## bixbyite In2O3, iridium substitutional on indium, charge +2, spin 1, on the In site with 6 O at a mean 2.18 Å, about Ci symmetry, nucleus: In with 6 O at 2.10 to 2.41 Å, 3.39 Å from the atom with the most spin, mean of 2 alike
HSE06 hybrid DFT results
quadrupole coupling eQVzz/h of ¹¹⁵In: 226 MHz
field-gradient asymmetry η: 0.68
net spin on the atom (in its Voronoi cell): 0.009 electrons
net s spin on the atom (in its PAW sphere): 0.003 electrons
net p spin on the atom (in its PAW sphere): 0.005 electrons
net d spin on the atom (in its PAW sphere): 0.003 electrons

## Ga dangling bond back-bonded to three As atoms near the Al2O3/In0.5Ga0.5As(110) interface, 1.2 Å into the In0.5Ga0.5As from interface 1, the upper (110) face of In0.5Ga0.5As against Al2O3, total charge 0, reaction: Ga• + H2O → Ga-OH + H
HISS + transition-state theory with a kT/h prefactor results
remark: one path at one site in one model; the released atom ends up bonded, not free; a carrier stays in the bands, so the reacting atoms have another charge; not checked against measurements
log10 of the zero-point-corrected forward rate per second (at 125 °C): 10.8
log10 of the zero-point-corrected forward rate per second (at 400 °C): 11.9
log10 of the zero-point-corrected reverse rate per second (at 125 °C): -2.2
log10 of the zero-point-corrected reverse rate per second (at 400 °C): 4.2

## CCCCC* dissociation into CCCC* and C* on the Al/Co-terminated CoAl(110) surface
harmonic transition-state theory on optB88-vdW//rev-vdW-DF2 results
remark: the same calculation in rev-vdW-DF2 missed its lab check on barriers
log10 of the backward rate constant in s⁻¹ (300 °C, per site at unit coverages): -1.9

## gaseous MoCpCl(CO), name: carbonylchloro(cyclopentadienyl)molybdenum
G0W0@ωB97X-D3(BJ)//ωB97X-D3(BJ) results
remark: not checked against measurements
binding energy of occupied level 13 (counted from the highest, with levels of like energy grouped): 15.1 eV
binding energy of occupied level 14 (counted from the highest, with levels of like energy grouped): 15.3 eV
binding energy of occupied level 15 (counted from the highest, with levels of like energy grouped): 18.4 eV
binding energy of occupied level 16 (counted from the highest, with levels of like energy grouped): 18.4 eV
binding energy of occupied level 17 (counted from the highest, with levels of like energy grouped): 18.8 eV
binding energy of occupied level 18 (counted from the highest, with levels of like energy grouped): 23.4 eV

## Al(N(CH3)2)Cl2 adsorbed on Al/Cu-terminated η2-CuAl(001) (axes b < c < a)
optB88-vdW//rev-vdW-DF2 results
remark: the same calculation in rev-vdW-DF2 missed its lab check on binding energies
harmonic free energy of adsorption at 10 Pa (200 °C): -1.30 eV
harmonic free energy of adsorption at 10 Pa (300 °C): -1.02 eV
harmonic free energy of adsorption at 10 Pa (400 °C): -0.73 eV

## amorphous 1:2:1 indium-gallium-zinc oxide, Zn atom (bonded to 4 O at 1.93 to 1.98 Å) (the lower in coupling of 2 such), defect-free, quenched sample 7
r2SCAN with semicore states results
remark: such values missed their lab check; a learned potential made the glass
quadrupole coupling C_Q of ⁶⁷Zn: -14.3 MHz

## bare (110)-oriented rutile GeO2 surface, etch step *OH + *OH → *O + H2O(g) (H2O forming from OH and a neighbouring OH; once the site has reacted with 2 HCl), 1.07 nm² cell
RPBE//r2SCAN+rVV10 results
remark: not checked against measurements; a better way to the gas may need less; sensitive to the slab's thickness; the initial surface may have a lower form
overall barrier (largest rise from any state to a later one, desorption included): 1.96 eV

## bare rutile SnO2(110), ordered monolayer of the sulfonic acid C6H6O3S (R-SO3H → RSO3* + H*, R = phenyl, H* on a surface anion), 2.33 molecules per nm², 1 per cell
BEEF-vdW on rev-vdW-DF2 geometries results
remark: this kind of calculation missed its lab check; sensitive to the slab's thickness; such changes were mostly too negative
change in work function on coating (the step in the vacuum level, with no band bending): -1.38 eV

## pristine Co(0001), F atom (bonded to 3 Co of the surface) of the adsorbed product of the step WF6 → WF5* + F*, coverage 1.19 per nm²
r2SCAN on r2SCAN+rVV10 geometries results
remark: the product may have lower forms
Bader charge of F (ground state): -0.69 e
Bader charge of F (with the core hole, counting its charge): -0.05 e
adsorbate's gain of Bader electrons with the core hole (which overstates the charge transfer): 0.43

## interstitial Ti in amorphous Cu50Zr50, relaxed from the largest voids, mean over sites
PBEsol on r2SCAN geometries results
remark: not checked against measurements; a learned potential made the glass
solution energy (against bulk Ti): 0.55 eV
solution energy at the easiest hop's saddle (against bulk Ti): 1.26 eV

## tetragonal SrTiO3 (I4/mcm), Ru on Ti's site, net spin 3 μB at charge +1 and 2 μB at charge 0
DD-r2SCAN results
remark: depends on the cell's size; may include a distortion of the host itself; such values missed their lab check
relaxation energy (charge +1, from the geometry of charge 0): 0.88 eV
Huang Rhys factor (charge +1, from the geometry of charge 0): 17
effective phonon energy (charge +1, along the +1/0 configuration coordinate): 43 meV
relaxation energy (charge 0, from the geometry of charge +1): 0.89 eV
Huang Rhys factor (charge 0, from the geometry of charge +1): 16
effective phonon energy (charge 0, along the +1/0 configuration coordinate): 46 meV

## amorphous In-Zn oxide (In:Zn = 2:1), O atom (bonded to 3 In and 1 Zn at 1.96 to 2.42 Å), defect-free, quenched sample 8
LAK on r2SCAN geometries results
remark: such values missed their lab check; a learned potential made the glass; the sign means little, as η is near 1
quadrupole coupling C_Q of ¹⁷O: 2.33 MHz

## bare AlN (10-10) substrate, F atom (bonded to Al of the surface; the lower in binding energy of 2 such) of reacted MoF6 (split into F4Mo (on Al and N) and 2 × F (on Al)), coverage 1.08 per nm²
r2SCAN ΔSCF on r2SCAN+rVV10 geometries results
remark: its lab check passed, but had no case like this; other products may be lower
core-level F 1s binding energy (from the vacuum level of the adsorbate-free surface, calibrated to one measured line): 688.43 eV

## amorphous 10:1:1 indium-gallium-zinc oxide, In atom (bonded to 6 O at 2.02 to 2.36 Å), defect-free, quenched sample 5
LAK on r2SCAN geometries results
remark: such values missed their lab check, which had only other elements; a learned potential made the glass
quadrupole coupling C_Q of ¹¹⁵In: -310 MHz

## bare NiSi (010) substrate (Pnma axes, b < a, c), surface Si atom (bonded to 4 Ni and Si, and to O of the adsorbate; 0.1 Å above the adsorbate-free surface's top heavy atom; one of 2 alike) beside intact adsorbed Ti(OiPr)4, coverage 0.44 per nm²
r2SCAN on r2SCAN+rVV10 geometries results
remark: the thin slab distorts; the surface is metastable, as it has a lower form; partly dissociated, with a bond stretched by over 18%
Bader charge of Si (ground state): 0.87 e
Bader charge of Si (with the core hole, counting its charge): 0.20 e
range of the initial-state Si 2p3/2 shifts over the like atoms (highest less lowest): 0.08 eV

## dissociation of adsorbed HCOOH into adsorbed HCOO and H on Ir(211) at an EtCp precoverage of 1.6 nm⁻², 1.82 nm² cell
r2SCAN+rVV10//rev-vdW-DF2 results
remark: the same calculation in rev-vdW-DF2 missed its lab check on clean surfaces' barriers
activation barrier from the adsorbed reactant: 0.13 eV
reverse activation barrier from the separately adsorbed products: 1.51 eV